Calculations on H2I3 in Fdd2 with r²SCAN+rVV10 yield an unscreened free-carrier plasma energy ħω_p of 5.54 eV, a lowest unscreened intraband plasma energy over electric-field directions of 1.48 eV, a lowest-energy plasmon of 5.14 eV, a localized surface plasmon resonance quality factor −ε1/ε2 at 633 nm of 11, an absorptance averaged over the solar spectrum in the opaque limit of 45 % and a T_lum (film thickness 10 nm) of 89 %. With r2SCAN meta-GGA, we obtain for CuPtSrSb2 in P4/nmm an unscreened free-carrier plasma energy ħω_p of 4.05 eV, a lowest unscreened intraband plasma energy over electric-field directions of 2.80 eV, a lowest-energy plasmon of 13.80 eV, an absorptance averaged over the solar spectrum in the opaque limit of 49 %, a T_lum (film thickness 10 nm) of 49 % and a hyperbolic bandwidth of 0.00 eV. Calculations on La3Au2N in Cmcm with r2SCAN meta-GGA yield an unscreened free-carrier plasma energy ħω_p of 2.60 eV, a lowest unscreened intraband plasma energy over electric-field directions of 1.46 eV, a lowest-energy plasmon of 11.64 eV, a localized surface plasmon resonance quality factor −ε1/ε2 at 633 nm of 0.42, an absorptance averaged over the solar spectrum in the opaque limit of 47 % and a T_lum (film thickness 10 nm) of 52 %. Calculations on TiPo in P63/mmc with r2SCAN meta-GGA yield an unscreened free-carrier plasma energy ħω_p of 1.61 eV, a lowest-energy plasmon of 16.45 eV, an absorptance averaged over the solar spectrum in the opaque limit of 64 %, a T_lum (film thickness 10 nm) of 47 % and an interband ε2 averaged over 800–2500 nm of 14. With r2SCAN meta-GGA, we obtain for Au5YCa4 in P4/mmm an unscreened free-carrier plasma energy ħω_p of 5.93 eV, a lowest unscreened intraband plasma energy over electric-field directions of 5.39 eV, a lowest-energy plasmon of 10.89 eV, a localized surface plasmon resonance quality factor −ε1/ε2 at 633 nm of 1.4, an absorptance averaged over the solar spectrum in the opaque limit of 31 % and a T_lum (film thickness 10 nm) of 61 %. Calculations on Pt4Ca3Ge4 in Immm with r2SCAN meta-GGA yield an unscreened free-carrier plasma energy ħω_p of 4.11 eV, a lowest unscreened intraband plasma energy over electric-field directions of 2.69 eV, a lowest-energy plasmon of 14.61 eV, a localized surface plasmon resonance quality factor −ε1/ε2 at 633 nm of 0.58, an absorptance averaged over the solar spectrum in the opaque limit of 41 % and a T_lum (film thickness 10 nm) of 43 %. Calculations on Ir5Y2GeB2 in P4/mbm with r2SCAN meta-GGA yield an unscreened free-carrier plasma energy ħω_p of 3.39 eV, a lowest unscreened intraband plasma energy over electric-field directions of 1.93 eV, a lowest-energy plasmon of 19.68 eV, an absorptance averaged over the solar spectrum in the opaque limit of 47 %, a T_lum (film thickness 10 nm) of 23 % and a hyperbolic bandwidth of 0.00 eV. Calculations on Ga2CuHf in P4/mmm with r2SCAN meta-GGA yield an unscreened free-carrier plasma energy ħω_p of 5.44 eV, a lowest unscreened intraband plasma energy over electric-field directions of 5.21 eV, a lowest-energy plasmon of 14.78 eV, an absorptance averaged over the solar spectrum in the opaque limit of 44 %, a T_lum (film thickness 10 nm) of 20 % and a hyperbolic bandwidth of 0.00 eV.